Simulation summary

Q: What does BLYP give for tetragonal V<sub>2</sub>Sn [No. 139] (+3% biaxial strain in the (001) plane)?
A: The DOS near E<sub>F</sub> (about ±0.2 eV) is 0.628 states/eV per atom and the mean Fermi velocity ⟨v<sub>F</sub>⟩ is 3.040 10⁵ m/s.

Task: estimate the PBEsol result for EuCu4P3 [P4/mmm].
Answer: bulk modulus B 121 GPa

Task: estimate the PBEsol result for hexagonal FePdS<sub>2</sub> [No. 187].
Answer: DOS near E<sub>F</sub> (about ±0.2 eV) 0.851 states/eV per atom, mean Fermi velocity ⟨v<sub>F</sub>⟩ 2.499 10⁵ m/s, electron spin polarization in an energy window around E<sub>F</sub> -25.13 %, highest spin moment of any atom 1.055 μ_B, spin-orbit-induced magnetic anisotropy energy (positive for an easy axis) -0.066 meV per atom and MAE per unit volume (positive for easy-axis anisotropy) -0.717 MJ/m³

Q: What does r2SCAN give for SrLaPt2P2 [P-3m1] (-1% biaxial strain in the (0001) plane)?
A: The DOS near E<sub>F</sub> (about ±0.2 eV) is 0.220 states/eV per atom, the strain energy per atom is 3.901 meV per atom and the ⟨σ<sub>∥</sub>⟩ (tension positive) is -2.806 GPa.

Task: estimate the rVV10 result for monoclinic Au<sub>2</sub>ClF<sub>3</sub> [No. 5].
Answer: bulk modulus B 37 GPa

Q: What does PBEsol give for monoclinic AgYS<sub>2</sub>O<sub>8</sub> [No. 12]?
A: The median optical transition energy is 10.32 eV.

Task: estimate the r2SCAN result for Hf3Ge2 [P4/mbm] (-2.4% biaxial strain in the (001) plane).
Answer: strain component in the direction normal to (001) 1.927 %

Task: estimate the r2SCAN result for trigonal InGaWO<sub>6</sub> [No. 163].
Answer: formation energy from the elements -2.10 eV per atom

Q: What does PBEsol give for HfCuGa [P-62m]?
A: The bulk modulus B is 146 GPa.

Q: What does PBEsol give for Pt4NiGa [Cmmm] (spins alternating (010) planes)?
A: The volume per atom is 14.0 Å³ per atom.

Q: What does HSE06+D3 give for trigonal Ga<sub>5</sub>Al<sub>3</sub>TeSe<sub>7</sub> [No. 156] (-0.75% biaxial strain in the (0001) plane)?
A: The volume per atom is 25.6 Å³ per atom.

Q: What does SevenNet-l3i5 (machine-learned potential) give for ZnSnO3 [R32] (on the lattice of ZnPbO3)?
A: The arithmetic mean of the Voigt and Reuss shear moduli is 24.74 GPa, the VRH Young's modulus is 68.19 GPa, the elastic tensor component C<sub>11</sub> is 168.0 GPa, the elastic tensor component C<sub>12</sub> is 87.96 GPa, the elastic tensor component C<sub>13</sub> is 39.93 GPa and the elastic tensor component C<sub>33</sub> is 172.6 GPa.